Simulation summary

We ran MS2 on BeSeO in P213 (remark: doubtful: it includes the strain energy of another functional's geometry) and found that its excess enthalpy over a mechanical mixture of Pa-3 BeO2 and Pa-3 BeSe2 is 187.2 meV/atom. We ran LDA on Be4SeO7 in #146 (remark: doubtful: it includes the strain energy of another functional's geometry) and found that its excess enthalpy over a mechanical mixture of Pa-3 BeO2 and Pa-3 BeSe2 is 127.2 meV/atom.